formula, symmetry, functional, remark, ΔE_mix vs. Pa3̄ CoS₂ and Pa3̄ CoSe₂ [meV atom⁻¹]
rhombohedral Co₄Se₅S₃, "R3, rhombohedral", DFT-LDA, doubtful: it includes the strain energy of another functional's geometry, -1.041
rhombohedral Co₄Se₇S, "R3, rhombohedral", r²SCAN, "doubtful: the cells may be in different spin or electronic states, so their differences needn't come from the stated change", 23.62